First-principles data

vdW-DF-cx run on Cu2SSiTe2 in Cm, no. 8 (remark: doubtful: it includes the strain energy of another functional's geometry) finished: alloy formation enthalpy from the Imm2 parent compounds Cu2SiS3 and Cu2SiTe3 = 56.14 meV atom⁻¹